Calculated properties

When NiRh2Zn4 in I4/mmm is calculated with r2SCAN, the theoretical band gap is 0.00 eV.

We ran r2SCAN on Sc2CoSi2 in C2/m and found that its site moments (Co) is 0.65 μB.

We ran r2SCAN+rVV10 on MgMoPoO6 in P2_12_12 and found that its field gradient Vzz (Mg) is -1.11 ×10²¹ V/m², its field gradient's asymmetry (Mg) is 0.90, its quadrupole coupling size (Mg) is 5.34 MHz, its highest NQR line (Mg) is 1.43 MHz, its field gradient Vzz (Mo) is -11.7 ×10²¹ V/m² and its field gradient's asymmetry (Mo) is 0.23.

When Ca2HfRh4As3 in P-4m2 is calculated with r2SCAN, the colour CIELAB (L*) is 73, the colour CIELAB (a*) is 1, the colour CIELAB (b*) is 1 and the colour CIELAB (C*) is 1.

We ran r2SCAN + spin-orbit coupling on SiH2S in Pmmn and found that its valence spin splitting is 0.00 meV, its valence spin splitting coefficient α is 0.00 eV Å, its conduction spin splitting is 0.00 meV and its conduction spin splitting coefficient α is 0.00 eV Å.

When In3Se2 in Fdd2 is calculated with HSE06, the theoretical band gap with spin-orbit coupling is 0.00 eV.

We ran r2SCAN on Ru3Ir in Pmm2 and found that its absorption of a small sphere in water (400 to 700 nm) is 5.5 μm²/μm³ and its absorption of a small sphere in water (700 to 1350 nm) is 3.1 μm²/μm³.

When La3TeI7 in P3m1 is calculated with r2SCAN+rVV10, the electrons per atom (filled shells, La 5d) is 1.8, the electrons per atom (filled shells, La 4f) is 0.2, the band centre from the valence band top (filled shells, La 4f) is -0.82 eV, the electrons per atom (filled shells, Te 5s) is 1.8, the band centre from the valence band top (filled shells, Te 5s) is -8.96 eV and the electrons per atom (filled shells, Te 5p) is 4.5.

We ran r2SCAN on CoNi2Cu in R-3m and found that its width of hyperbolic range is 0.00 eV and its mean interband ε2 from 800 to 2500 nm is 35.

We ran r2SCAN+rVV10 shifted to the HSE06 gap on RbTlCu2I4 in I222 and found that its refractive index at 589 nm (along a) is 2.24, its refractive index at 589 nm (along b) is 2.19 and its refractive index at 589 nm (along c) is 2.19.

We ran HSE06 on Cs2HfCl4F2 in C2/m and found that its theoretical band gap is 5.78 eV.

When Rb2SiP4O13 in P-1 is calculated with r2SCAN, the mean electron effective mass is 0.53 electron masses.

When LaBiGeO5 in Pbca is calculated with r2SCAN, the theoretical least direct gap with spin-orbit coupling is 3.76 eV.

We ran r2SCAN on hexagonal close-packed Rh and found that its states at the Fermi level per eV per atom of its element (Rh 4d) is 1.52.

When KBaFeO3 in Cmce is calculated with r2SCAN+U, the electron density of states mass is 24 m_e, the effective density of conduction states at 300 K is 3e+21 per cm³, the distance to the next conduction band of its spin is 0.00 eV, the hole mass is 14 m_e, the hole density of states mass is 13 m_e and the effective density of valence states at 300 K is 1.2e+21 per cm³.

When CsPuSiS4 in P-1 is calculated with r2SCAN+rVV10, the hole mass (at 5° from the normal to the ac plane) is 15 m_e and the hole mass (at 5° from a) is 35 m_e.